With r2SCAN+U, we obtain for Cu₄FeAl₃O₈ [P3̄m1] a volume of 10.3 Å³/atom.